DFT results

RaMnTeO6 [P312], neutral Ar interstitial, 27-atom cell; revTPSS; total spin moment m_s of the cell: 9 Bohr magnetons; largest local magnetic moment (spin contribution): 2.729 Bohr magnetons